Simulation summary

DFT-r2SCAN predicts that orthorhombic Fe14CoCd [Cmmm] (under biaxial strain of +2.4% in the (001) plane) has a magnetic moment of 2.47 μB per atom.
DFT-r2SCAN gives CrZr2NbN4 [I-4m2] (spins ferromagnetic) a magnetic moment of 0.40 μB per atom.